| compound | symmetry | functional | result |
|---|---|---|---|
| CCrGaMn | P6_3mc | DFT (r2SCAN) | shortest Cr–C bond length 1.95 angstrom; shortest Mn–C bond length 2.03 angstrom; shortest Cr–Ga bond length 2.64 angstrom |
| AgCo6P4 | P-6m2 | DFT (r2SCAN) | shortest Co–P bond length 2.19 angstrom; shortest Ag–P bond length 2.69 angstrom |
| CoSbY4 | P2_1/m | DFT (r2SCAN) | shortest Y–Co bond length 2.66 angstrom; shortest Y–Sb bond length 3.11 angstrom |
| I6MnPt | P-31m | r2SCAN+U+rVV10 | shortest Pt–I bond length 2.70 angstrom; shortest Mn–I bond length 2.88 angstrom |
| FeNi9Ga2 | P4/mmm | DFT (r2SCAN) | shortest Fe–Ni bond length 2.47 angstrom; distance between nearest nickel atoms 2.47 angstrom; shortest Ni–Ga bond length 2.50 angstrom |
| BCaPt2 | P6_222 | DFT (r2SCAN) | shortest Pt–B bond length 2.10 angstrom; shortest Ca–Pt bond length 3.01 angstrom |
| CeSe6Tl3Y2 | C2/m | r2SCAN+rVV10 | shortest Y–Se bond length 2.87 angstrom; shortest Ce–Se bond length 2.96 angstrom; shortest Tl–Se bond length 3.26 angstrom |
| Cu2HfS2Se | C2/m | DFT (r2SCAN) | shortest Cu–S bond length 2.20 angstrom; shortest Hf–S bond length 2.43 angstrom; shortest Cu–Se bond length 2.47 angstrom |